Simulation summary

compound	case	functional	remark	result
cyclo[CH(SiH₃)CHCHCHCH](ads) → cyclo[CH(SiH₂)CHCHCHCH](ads) + H(ads) on the mixed Ru/Si-terminated (110) surface of CsCl-structured RuSi	-	harmonic transition-state theory on RPBE//rev-vdW-DF2	it probably has a faster way to split	log10(k1/s⁻¹), forward step, T = 200 °C 10.5; log10(k1/s⁻¹), forward step, T = 300 °C 11.0; log10(k1/s⁻¹), forward step, T = 400 °C 11.4; log10 of the reverse reaction rate per site in s⁻¹ at unit coverages and 300 °C 10.4; log10 of the fraction of gas-phase collisions with the surface that lead to reaction at 300 °C -2.1
the reaction CH3CHCHCH2* → CH2CHCHCH2* + H* on Rh(211)	-	harmonic transition-state theory on optB88-vdW//rev-vdW-DF2	the same calculation in rev-vdW-DF2 missed its lab check on barriers	log10(k1/s⁻¹), forward step, T = 200 °C 10.1; log10(k1/s⁻¹), forward step, T = 300 °C 10.5; log10(k1/s⁻¹), forward step, T = 400 °C 10.8; log10 of the reverse reaction rate per site in s⁻¹ at unit coverages and 300 °C 7.3
the reaction CHCCHCHCCH* → CHCCHCHCC* + H* on Mo(111)	-	harmonic transition-state theory on r2SCAN+rVV10//rev-vdW-DF2	the same calculation in rev-vdW-DF2 missed its lab check on barriers	log10(k1/s⁻¹), forward step, T = 200 °C 8.2; log10(k1/s⁻¹), forward step, T = 300 °C 9.1; log10(k1/s⁻¹), forward step, T = 400 °C 9.8; log10 of the reverse reaction rate per site in s⁻¹ at unit coverages and 300 °C 5.3; log10 of the fraction of gas-phase collisions with the surface that lead to reaction at 300 °C 0.0
the reaction TaNF2* → TaF2* + N* on N-terminated ε-TaN(10-11)	-	harmonic transition-state theory on RPBE//rev-vdW-DF2	the saddle has no imaginary mode on a rigid slab	log10(k1/s⁻¹), forward step, T = 200 °C -1.1; log10(k1/s⁻¹), forward step, T = 300 °C 1.4; log10(k1/s⁻¹), forward step, T = 400 °C 3.1; log10 of the reverse reaction rate per site in s⁻¹ at unit coverages and 300 °C 8.5
decomposition of the SiO adsorbate to O and Si adatoms on ruthenium (0001)	-	harmonic transition-state theory on r2SCAN+rVV10//rev-vdW-DF2	the same calculation in rev-vdW-DF2 missed its lab check on barriers	log10(k1/s⁻¹), forward step, T = 200 °C 5.3; log10(k1/s⁻¹), forward step, T = 300 °C 6.6; log10(k1/s⁻¹), forward step, T = 400 °C 7.6; log10 of the reverse reaction rate per site in s⁻¹ at unit coverages and 300 °C 2.8; log10 of the fraction of gas-phase collisions with the surface that lead to reaction at 300 °C 0.0
CH₂C(CH)O* → CHCO* + CH₂* on Cu(111)	-	harmonic transition-state theory on rev-vdW-DF2	this method missed its lab check on barriers	log10(k1/s⁻¹), forward step, T = 200 °C 4.5; log10(k1/s⁻¹), forward step, T = 300 °C 6.2; log10(k1/s⁻¹), forward step, T = 400 °C 7.4; log10 of the reverse reaction rate per site in s⁻¹ at unit coverages and 300 °C 7.7
the reaction SiH4* → SiH3* + H* on Si-terminated CoSi2(111) precovered with 3.6 CO per nm²	1.12 nm² cell	harmonic transition-state theory on rev-vdW-DF2	this method missed its lab check on clean surfaces' barriers	log10(k1/s⁻¹), forward step, T = 200 °C 5.1; log10(k1/s⁻¹), forward step, T = 300 °C 6.3; log10(k1/s⁻¹), forward step, T = 400 °C 7.1; log10 of the reverse reaction rate per site in s⁻¹ at unit coverages and 300 °C 3.9; log10 of the probability of reaction per impinging gas molecule at 300 °C, provided the layer does not block it -5.5
dissociation of adsorbed CH₃C(CH₂)NC(CH₃)NCCH₃ into adsorbed CH₃CNC(CH₃)NC(CH₂)CH₂ and an adsorbed H atom on Ni-terminated δ-Ni₂Si(100) (axes b < a < c)	-	harmonic transition-state theory on RPBE//rev-vdW-DF2	-	log10(k1/s⁻¹), forward step, T = 200 °C 4.2; log10(k1/s⁻¹), forward step, T = 300 °C 5.8; log10(k1/s⁻¹), forward step, T = 400 °C 6.8; log10 of the reverse reaction rate per site in s⁻¹ at unit coverages and 300 °C 8.4
elementary step SiSiSi* + * → Si₂* + Si* on Ir(211)	-	harmonic transition-state theory on optB88-vdW//rev-vdW-DF2	the same calculation in rev-vdW-DF2 missed its lab check on barriers; an adsorbate's atoms are at most weakly bonded to each other; the barrier may be too low, as DFT didn't follow the whole path	log10(k1/s⁻¹), forward step, T = 200 °C 8.4; log10(k1/s⁻¹), forward step, T = 300 °C 9.1; log10(k1/s⁻¹), forward step, T = 400 °C 9.7
*AlCl₂ + *CuI → *AlCl₂I + *Cu on Al-terminated θ-phase CuAl₂(001)	-	harmonic transition-state theory on RPBE//rev-vdW-DF2	the saddle is only one stage's, and another may be higher; DFT didn't follow the whole path	lg(kf/s⁻¹) at 200 °C, site-normalised, unit coverages 5.0; lg(kf/s⁻¹) at 300 °C, site-normalised, unit coverages 6.3; lg(kf/s⁻¹) at 400 °C, site-normalised, unit coverages 7.1
the reaction AlI2* → AlI* + I* on Al/Co-terminated CoAl(110)	-	harmonic transition-state theory on RPBE//rev-vdW-DF2	a bond is so stretched that an adsorbate may be little more than its pieces	log10(k1/s⁻¹), forward step, T = 200 °C 11.2; log10(k1/s⁻¹), forward step, T = 300 °C 11.5; log10(k1/s⁻¹), forward step, T = 400 °C 11.7
reaction cyclo[CH2CH2CH2CH2CH2CH2]* → cyclo[CH2CH2CH2CH2CH2CH]* + H* on Mo/N-terminated β-Mo2N(001)	-	harmonic transition-state theory on RPBE//rev-vdW-DF2	the reactant is unbound in this method, so this means little	log10(k1/s⁻¹), forward step, T = 200 °C 2.1; log10(k1/s⁻¹), forward step, T = 300 °C 3.8; log10(k1/s⁻¹), forward step, T = 400 °C 5.0